DFT results

stannite Cu$_{2}$BeSnS$_{4}$
functional: AFQMC on cohesion (with the RPA's size correction)
cohesive energy by AFQMC: 3.94 eV per atom
share of the cohesive energy that comes from correlation: 44 %

Cs2O2 (Immm)
functional: AFQMC on cohesion (with the RPA's size correction)
cohesive energy by AFQMC: 2.94 eV per atom
share of the cohesive energy that comes from correlation: 64.6 %